Simulation summary

r²SCAN predicts that triclinic TiSnGeSiO8 [P1, #1] (remark: doubtful: two programs disagree under PBEsol) has a hole effective mass m_h* harmonically averaged over directions of 3.642 m₀.

mBJ predicts that MgZnGeS4 [Imma] has a hole effective mass m_h* harmonically averaged over directions of 1.425 m₀.

PBEsol gives monoclinic Sc3InO6 [Pc, #7] (remark: doubtful) a hole effective mass m_h* harmonically averaged over directions of 1.394 m₀.

LDA gives monoclinic ordered GeS0.5Se0.25Te0.25 [Pm, #6] (remark: doubtful: the gap is so narrow that the bands may be inverted) a hole effective mass m_h* harmonically averaged over directions of 0.197 m₀.

PBE+D3(BJ) gives a two-dimensional structure of monoclinic ordered InSe0.5S0.5 [Cm, #8] (layer count 1) (remark: doubtful) a hole effective mass m_h* harmonically averaged over directions of 3.810 m₀.

optB86b-vdW predicts that a two-dimensional structure of 3R-molybdenum(IV) sulfide (3 ML) has a hole effective mass m_h* harmonically averaged over directions of 0.759 m₀.

LDA predicts that rhombohedral ordered Al0.5In0.5GaO3 [R3, #146] (remark: doubtful) has a hole effective mass m_h* harmonically averaged over directions of 1.484 m₀.

r²SCAN+D3(BJ) gives monoclinic ordered Sb2S0.5Se1.5Te [Cm, #8] a hole effective mass m_h* harmonically averaged over directions of 0.569 m₀.